DFT results

GaN (gallium mononitride), (Ca_Ga–Ge_Ga) defect complex, charge 0, atom: Ca with 4 N at 2.22 to 2.25 Å, part of the defect by HSE06 ΔSCF on r²SCAN geometries (remark: such values missed their lab check, which had only other elements) -> core-level Ca 2p binding-energy shift (relative to Ca on Ga's site at charge -1) 0.52 eV
monoclinic hafnium(IV) oxide (P2_1/c), (Ca_Hf–Nb_Hf) defect complex, charge -1, atom: Ca with 7 O at 2.20 to 2.39 Å, part of the defect by HSE06 ΔSCF on r²SCAN geometries (remark: such values missed their lab check, which had only other elements) -> core-level Ca 2p binding-energy shift (relative to Ca on Hf's site at charge -2) 0.39 eV
AlN (aluminium nitride), (C_N–Ca_Al) defect complex, charge 0, atom: Ca with 4 N at 2.20 to 2.89 Å and 1 C at 2.22 Å, part of the defect by r²SCAN ΔSCF (remark: such values missed their lab check, which had only other elements) -> core-level Ca 2p binding-energy shift (relative to Ca on Al's site at charge -1) 1.12 eV, initial-state part of the Ca 2p shift (relative to Ca on Al's site at charge -1) 1.44 eV, final-state (screening) part of the Ca 2p shift (relative to Ca on Al's site at charge -1) -0.32 eV